DFT results

Q: What does v2-sregTM give for CaCu2Si2 (I4/mmm) (under an applied pressure of 16 GPa)?
A: The density of states within about 0.2 eV of the Fermi energy is 0.283 states/eV per atom.

Task: estimate the rev-vdW-DF2 result for NbSe8Ta2W (Pmm2).
Answer: mean atomic volume 21.8 Å^3/atom

Task: estimate the PBEsol result for AuPtSn6 (R-3).
Answer: ΔE_f -0.20 eV/atom

Task: estimate the MACE-MPA-0 (machine-learned potential) result for Ni2PtSc3 (P4/mmm).
Answer: ΔE_f -0.75 eV/atom